We ran DFT-LDA on Sn substituting for Ge (next to 2 Ge and 2 Si) in SiGe (P-4m2) (1 in 32) (remark: doubtful: it includes the strain energy of another functional's geometry) and found that its substitution energy E_sub is 0.39 eV.

When the (100) surface of Ba2CdAsBi (Cmc21) (7.1 Å film) is calculated with PBEsol+D3(BJ), the ionization potential (IP) is 3.41 eV.

When the (001) surface of Ta4TiC5 (Immm) (7.8 Å film) is calculated with r2SCAN meta-GGA, the DOS within ~0.2 eV of E_F is 0.313 states/eV per atom.

We ran HSE06 hybrid DFT on Zn substituting for Ga (Zn_Ga) in Sc₂Ir₃Ga (No. 164) (1 out of 6) and found that its substitution energy E_sub is 0.71 eV.

When a (1 1 0) slab of InAl₅ (No. 123) (film thickness 10.4 Å) is calculated with r2SCAN meta-GGA, the surface energy is 0.76 J/m².

We ran r2SCAN meta-GGA on a neutral missing Sn atom (v_Sn) in MgScPd₄Sn₂ (No. 166) (32 atoms per supercell, pure elements as reference) and found that its formation enthalpy is 2.32 eV.

We ran rev-vdW-DF2 on a sheet of Hf2Zr2TiSe10 (Cm) (2 layers) and found that its ionization potential (IP) is 5.66 eV.

When a 2D sheet of 1T-PdSe₂ (No. 164) (4-layer stack) is calculated with r2SCAN+rVV10, the DOS within ~0.2 eV of E_F is 0.378 states/eV per atom.

We ran LDA (VWN) on Pd₃Ni₇ (No. 187) and found that its DOS within ~0.4 eV of E_F is 1.661 states/eV per atom, its DOS spin polarization near E_F is -55.27 % and its largest local magnetic moment (spin contribution) is 0.730 μ_B.

When a (1 0 0) slab of Cd₅S₃Te₂ (No. 44) (film thickness 6.5 Å) is calculated with HSE06 hybrid DFT, the mean distance to the closest neighbouring atom is 2.554 Å, the geometric slab thickness excluding atomic radii is 5.067 Å and the shortest interatomic contact is 2.470 Å.

When a neutral Cu interstitial in RbK5As2 (P3m1) (24-atom cell, from the pure elements) is calculated with DFT (PBEsol), the formation enthalpy is 1.38 eV.

We ran mBEEF on RbLi₂InCl₆ (No. 148) (remark: doubtful: it includes the strain energy of another functional's geometry) and found that its formation enthalpy is -1.83 eV atom⁻¹.